DFT results

At the DFT-PBEsol level, Mo$_2$NaO$_4$ (Fd-3m) (remark: not the ground state) shows a net spin moment of 0.39 μ_B/atom.

At the TPSS level, CrCuS$_2$ (R-3m) shows a net spin moment of 0.00 μ_B/atom.

At the r2SCAN+rVV10 level, MgSnSTe (R3m) (-1.5% biaxial strain in the (0001) plane) shows a lattice constant a of 4.038 Å, a length of lattice vector c of 21.38 Å, a mass per unit volume of 4.994 g cm⁻³, a ⟨d$_{NN}$⟩ of 2.774 Å, a shortest Te–neighbor distance in the first coordination shell of 3.005 Å and a maximum first-shell bond length around tellurium of 3.143 Å.

According to DFT-PBEsol, CuSr$_2$TeO$_6$ (I4/m) (+0.8% biaxial strain in the (001) plane) has a net spin moment of 0.10 μ_B/atom.